According to r²SCAN, W2KN3 (P-6m2, hexagonal) has a density of 10.78 g/cm³, an energy above competing phases of 12 meV/atom, a cohesive energy of 5.75 eV/atom and a states at Fermi level of 0.15 per eV per atom.
According to r2SCAN+rVV10, MoO3-II (P21/m) has a density of 4.84 g/cm³, an energy above competing phases of 24 meV/atom and a cohesive energy of 5.71 eV/atom. As measured, MoO3 (rhombic, Pnma) has a density of 4.7 g/cm³ and a cohesive energy of 5.5367 eV per atom (0 K).
According to r²SCAN, Au5Ag (R32, rhombohedral) has a density of 17.27 g/cm³, a cohesive energy of 3.36 eV/atom and a states at Fermi level of 0.278 per eV per atom.
According to r²SCAN, HfMgLu2O6 (R-3, rhombohedral) has a density of 8.62 g/cm³, an energy above competing phases of 72 meV/atom and a cohesive energy of 6.98 eV/atom.
According to r2SCAN+rVV10, K2PtAs2 (Cmcm) has a density of 5.15 g/cm³, an energy above competing phases of 9 meV/atom and a cohesive energy of 3.41 eV/atom.
According to r2SCAN+rVV10, Al2CaSe4 (P-3m1, trigonal) has a density of 3.79 g/cm³, an energy above competing phases of 93 meV/atom and a cohesive energy of 4.24 eV/atom.
According to r²SCAN, Hf2Sc8N9 (P-1, triclinic) has a density of 6.10 g/cm³, an energy above competing phases of 15 meV/atom, a cohesive energy of 6.70 eV/atom and a states at Fermi level of 0.20 per eV per atom.
According to r²SCAN, CoFeAs4 (P2/m, monoclinic) has a density of 7.49 g/cm³, an energy above competing phases of 18 meV/atom, a cohesive energy of 3.69 eV/atom and a states at Fermi level of 0.12 per eV per atom.